First-principles data

Crystal & System & Method & Remark & Result \\
\hline
5-atom Cu cluster on the bare, p(2×2)-reconstructed Si(100) surface with buckled dimers & lowest form found, unreacted with the surface & r2SCAN+rVV10 & this method missed its lab check; may include a change of the surface itself; an atom lies within the surface; includes the cost of raising sunken adatoms to the surface; the intact adatom is only metastable; rests on an intact structure that is metastable against reacting with the surface & average adatom–adatom binding energy per atom of the cluster, isolated-adatom reference (positive = attractive) 0.13 eV; ΔE for detaching one adatom to infinite separation on the surface 0.00 eV \\
Zn_3 on TiN(111):NH, with NH in all sites of the next N layer & lowest form found, unreacted with the surface & PBEsol & the same calculation in r2SCAN+rVV10 missed its lab check; an idealized termination & average adatom–adatom binding energy per atom of the cluster, isolated-adatom reference (positive = attractive) 0.21 eV; ΔE for detaching one adatom to infinite separation on the surface 0.48 eV; E$_{form}$ per atom (vs. bulk metal) 1.24 eV; mean adsorption energy per atom relative to free atoms (positive = exothermic) 0.34 eV \\
3-atom Al nanocluster on a single-layer 1T-SnS$_{2}$ nanosheet & lowest form found, unreacted with the surface & PBEsol & the same calculation in r2SCAN+rVV10 missed its lab check; the intact adatom is only metastable; rests on an intact structure that is metastable against reacting with the surface & average adatom–adatom binding energy per atom of the cluster, isolated-adatom reference (positive = attractive) 0.13 eV; ΔE for detaching one adatom to infinite separation on the surface 0.43 eV \\
a 2-atom Re cluster on bare rutile TiO2(110) & lowest form found, unreacted with the surface & rev-vdW-DF2 & the same calculation in r2SCAN+rVV10 missed its lab check; rests on an intact structure that is metastable against reacting with the surface; depends on the slab's thickness & average adatom–adatom binding energy per atom of the cluster, isolated-adatom reference (positive = attractive) 1.35 eV; ΔE for detaching one adatom to infinite separation on the surface 2.69 eV \\
a 4-atom Pt cluster on monolayer MoSe2 & lowest form found, unreacted with the surface & r2SCAN+rVV10 & this method missed its lab check & average adatom–adatom binding energy per atom of the cluster, isolated-adatom reference (positive = attractive) 0.90 eV; ΔE for detaching one adatom to infinite separation on the surface 1.93 eV; E$_{form}$ per atom (vs. bulk metal) 2.24 eV; mean adsorption energy per atom relative to free atoms (positive = exothermic) 3.87 eV; reaction energy for dissociation into adsorbed fragments of 2 and 2 atoms 3.13 eV \\
cluster of 4 Pt atoms on a MoTe$_{2}$ monolayer & lowest form found, unreacted with the surface & PBEsol & the same calculation in r2SCAN+rVV10 missed its lab check & average adatom–adatom binding energy per atom of the cluster, isolated-adatom reference (positive = attractive) 0.54 eV; ΔE for detaching one adatom to infinite separation on the surface 1.26 eV; E$_{form}$ per atom (vs. bulk metal) 1.87 eV; reaction energy for dissociation into adsorbed fragments of 2 and 2 atoms 2.19 eV \\
Bi_2 supported on hydroxylated α-Al$_{2}$O$_{3}$ (0001) with 15.3 bridging OH/nm² & lowest form found, unreacted with the surface & rev-vdW-DF2 & the same calculation in r2SCAN+rVV10 missed its lab check; the flat form isn't level & average adatom–adatom binding energy per atom of the cluster, isolated-adatom reference (positive = attractive) 1.24 eV; ΔE for detaching one adatom to infinite separation on the surface 2.48 eV; mean adsorption energy per atom relative to free atoms (positive = exothermic) 1.76 eV \\
a 6-atom Zn cluster on β-Si3N4(10-10) with 4.5 NH2 and 4.5 NH per nm² & lowest form found, unreacted with the surface & rev-vdW-DF2 & the same calculation in r2SCAN+rVV10 missed its lab check; a lower structure may have been missed; a cluster came too near its periodic image; the flat form may be barely stable, or a saddle & average adatom–adatom binding energy per atom of the cluster, isolated-adatom reference (positive = attractive) 0.19 eV; ΔE for detaching one adatom to infinite separation on the surface 0.24 eV; E$_{form}$ per atom (vs. bulk metal) 0.72 eV; mean adsorption energy per atom relative to free atoms (positive = exothermic) 0.39 eV; reaction energy for dissociation into adsorbed fragments of 4 and 2 atoms 0.36 eV; reaction energy for dissociation into adsorbed fragments of 3 and 3 atoms 0.89 eV \\
a 3-atom Co cluster on bare Ge(100), with buckled dimers (p(2×2)) & lowest form found, including any reaction with the surface & PBEsol & the same calculation in r2SCAN+rVV10 missed its lab check; may include a change of the surface itself; an atom lies within the surface; includes the cost of raising sunken adatoms to the surface; it reacts with the surface, and a lower structure may well be missing & average adatom–adatom binding energy per atom of the cluster, isolated-adatom reference (positive = attractive) 0.04 eV \\
a 6-atom Mn cluster on α-cristobalite SiO2(101) with 4.9 F per nm² & lowest form found, unreacted with the surface & rev-vdW-DF2 & the same calculation in r2SCAN+rVV10 missed its lab check; rests on an intact structure that is metastable against reacting with the surface; its magnetic state differs between methods & average adatom–adatom binding energy per atom of the cluster, isolated-adatom reference (positive = attractive) 1.54 eV; ΔE for detaching one adatom to infinite separation on the surface 2.34 eV; mean adsorption energy per atom relative to free atoms (positive = exothermic) 1.68 eV; reaction energy for dissociation into adsorbed fragments of 4 and 2 atoms 4.06 eV; reaction energy for dissociation into adsorbed fragments of 3 and 3 atoms 3.81 eV \\
adsorbed Re cluster of size n = 4 on Al(111) & lowest form found, including any reaction with the surface & RPBE & the same calculation in r2SCAN+rVV10 missed its lab check; includes a reaction with the surface & average adatom–adatom binding energy per atom of the cluster, isolated-adatom reference (positive = attractive) 2.34 eV; E$_{form}$ per atom (vs. bulk metal) 0.86 eV; mean adsorption energy per atom relative to free atoms (positive = exothermic) 6.18 eV \\
a 2-atom Re cluster on bare cubic TaN(100), distorted & lowest form found, unreacted with the surface & PBEsol & the same calculation in r2SCAN+rVV10 missed its lab check; rests on an intact structure that is metastable against reacting with the surface; a soft, vacancy-free slab, unlike the real crystal & average adatom–adatom binding energy per atom of the cluster, isolated-adatom reference (positive = attractive) 0.82 eV; ΔE for detaching one adatom to infinite separation on the surface 1.64 eV; E$_{form}$ per atom (vs. bulk metal) 2.98 eV; mean adsorption energy per atom relative to free atoms (positive = exothermic) 5.81 eV \\
a 5-atom Mn cluster on Rh(111) & lowest form found, unreacted with the surface & PBEsol & the same calculation in r2SCAN+rVV10 missed its lab check & average adatom–adatom binding energy per atom of the cluster, isolated-adatom reference (positive = attractive) 0.25 eV; ΔE for detaching one adatom to infinite separation on the surface 0.42 eV; mean adsorption energy per atom relative to free atoms (positive = exothermic) 4.23 eV; reaction energy for dissociation into adsorbed fragments of 3 and 2 atoms 0.58 eV \\